Simulation summary

We ran r2SCAN+rVV10 on hexagonal InTe in P6_3/mmc, No. 194 and found that its density is 6.72 g/cm³, its cohesive energy is 2.95 eV/atom and its states at Fermi level is 0.309 per eV per atom. Measurements on InTe (tetragonal, I4/mcm) find a density of 6.29 g/cm³.

We ran r2SCAN meta-GGA on hexagonal CaInGa in P6_3mc, No. 186 and found that its density is 5.19 g/cm³, its cohesive energy is 3.02 eV/atom and its states at Fermi level is 0.101 per eV per atom.

We ran DFT (PBE) on hexagonal LuTh2Al6 in P6/mmm, No. 191 and found that its density is 6.52 g/cm³, its energy above competing phases is 60 meV/atom, its cohesive energy is 4.55 eV/atom and its states at Fermi level is 0.47 per eV per atom.

When tetragonal HfZrCu in I4mm, No. 107 is calculated with r2SCAN meta-GGA, the density is 9.74 g/cm³, the cohesive energy is 5.46 eV/atom and the states at Fermi level is 0.483 per eV per atom.

We ran r2SCAN meta-GGA on hexagonal ThMn2Ga3 in P6/mmm, No. 191 and found that its density is 8.64 g/cm³, its cohesive energy is 3.90 eV/atom and its states at Fermi level is 0.533 per eV per atom.

When tetragonal Sr2BeWN4 in I-4, No. 82 is calculated with r2SCAN meta-GGA, the density is 6.14 g/cm³ and the cohesive energy is 5.33 eV/atom.

We ran HSE06 hybrid DFT on cubic Sc3AlB in Pm-3m, No. 221 and found that its density is 2.86 g/cm³.

When K2Te3 in Pnma is calculated with r2SCAN+rVV10, the density is 4.16 g/cm³, the energy above competing phases is -29 meV/atom and the cohesive energy is 2.73 eV/atom.

When cubic RbGeBr3 is calculated with r2SCAN meta-GGA, the density is 3.97 g/cm³, the energy above competing phases is 31 meV/atom and the cohesive energy is 2.89 eV/atom.

When trigonal NaPr2Br6 in P-3, No. 147 is calculated with r2SCAN+rVV10, the density is 5.19 g/cm³, the energy above competing phases is 61 meV/atom and the states at Fermi level is 0.23 per eV per atom.

We ran r2SCAN meta-GGA on hexagonal La3IrPt2Sn3 in P-62m, No. 189 and found that its density is 10.58 g/cm³, its cohesive energy is 5.56 eV/atom and its states at Fermi level is 0.304 per eV per atom.

We ran r2SCAN meta-GGA on orthorhombic Ba5O4Te in Immm, No. 71 and found that its density is 5.67 g/cm³, its energy above competing phases is 73 meV/atom and its cohesive energy is 4.95 eV/atom.

We ran r2SCAN+rVV10 on BaHfAlP3 in Cmcm and found that its density is 5.26 g/cm³, its energy above competing phases is 24 meV/atom, its cohesive energy is 5.05 eV/atom and its states at Fermi level is 0.02 per eV per atom.

When cubic La3GaN in Pm-3m, No. 221 is calculated with DFT (PBEsol), the density is 6.66 g/cm³ and the states at Fermi level is 0.51 per eV per atom.

When tetragonal AgGaSnSe4 in I-4, No. 82 is calculated with r2SCAN meta-GGA, the density is 5.28 g/cm³, the energy above competing phases is 2 meV/atom and the cohesive energy is 3.22 eV/atom. As measured, AgGaSnSe4 (tetragonal) has a density of 5.419 g/cm³ (calculated from X-ray cell).

When KN3 in Pa-3 is calculated with r2SCAN+rVV10, the density is 1.81 g/cm³ and the cohesive energy is 4.03 eV/atom. As measured, KN3 (body-centred tetragonal, I4/mcm) has a density of 2.04 g/cm³.